Calculated properties

At the PBEsol on HSE06 geometries level, the magnesium-silicon pair (Mg_Si–Si_C) in 4H-SiC (P63mc) (4H polytype, charge +3, spin 1/2, on the quasi-cubic site of C and the quasi-cubic site of Si, about Cs symmetry, nucleus: Si with 4 C at 1.86 to 1.89 Å, 2.86 Å from the atom with the most spin, mean of 3 alike) shows a spin-up minus spin-down electron count in the atom's Voronoi cell of 0.017 electrons.
At the PBEsol on HSE06 geometries level, the scandium-silicon pair (Sc_Hf–Si_Hf) in monoclinic HfO2 (charge -2, spin 1/2, about C1 symmetry, nucleus: Sc with 7 O at 2.05 to 2.31 Å, part of the defect, 2.88 Å from the atom with the most spin) shows a spin-up minus spin-down electron count in the atom's Voronoi cell of 0.003 electrons.
At the HSE06 hybrid DFT level, the aluminum-lanthanum pair (Al_Hf–La_Zr) in hafnium zirconium oxide (HfZrO4) (Pc) (polar orthorhombic phase, Hf and Zr in alternate (001) planes, charge -1, spin 1/2, about C1 symmetry, nucleus: La with 8 O at 2.32 to 2.75 Å, part of the defect, 2.5 Å from the atom with the most spin) (remark: this charge is never the stable one) shows a spin-up minus spin-down electron count in the atom's Voronoi cell of 0.012 electrons, a l = 0 projected spin population in the atom's PAW sphere of 0.001 electrons, a local p-channel spin population (PAW-sphere projection) of 0.007 electrons, a d-projected spin magnetization within the atom's PAW sphere of 0.002 electrons and a f component of the site's PAW-sphere spin magnetisation of 0.002 electrons.